Computed values

r2SCAN+U run on Mn2Ge3O8 (C2/m) finished: calculated VBM–CBM gap = 2.29 eV
HSE run on CsAu2P (P4/nmm) finished: calculated VBM–CBM gap = 0.61 eV
HSE run on Tl2FeVS4 (P4_222) finished: calculated VBM–CBM gap = 1.64 eV
r²SCAN run on Ti2MoAl (P4/mmm) finished: calculated VBM–CBM gap = 0.00 eV